DFT results

transition-state theory on optB88-vdW//r2SCAN+rVV10 (no better than guessing on published processes) gives the initial uptake of methoxo(methyl)bis(methylcyclopentadienyl)hafnium after the inhibitor butanethiol (100 Pa; a layer with a one-molecule gap in each cell wherever it stays) on pair of bare Cu(111) and, as its reference, amorphous SiO₂ with 4.1 OH/nm² (precursor at 10 Pa) (remark: r2SCAN+rVV10 missed its lab check on sticking probabilities; first steps on ideal surfaces, not a film's selectivity; one patch of a glass that a learned potential made; the limits are for a further step that takes 1 s or no time; the reference surface relaxed to a lower form; the slab has a lower form; this approach missed its lab check on selectivity; uptake on Cu(111) is rough) a lower estimate of log10 of the relative uptake rate, Cu(111) vs. SiO₂, at T = 250 °C of -27.5 and an upper bound for the uptake rate on Cu(111) relative to that on SiO₂, as log10, at 250 °C of -25.7.